At the DFT (r2SCAN) level, interstitial As in MgZn3Se4 (P-43m) (an ordered alloy) (remark: the guest may have taken a host atom's site) shows a d$_{min}$(As–Se), q = +3 of 2.41 angstrom.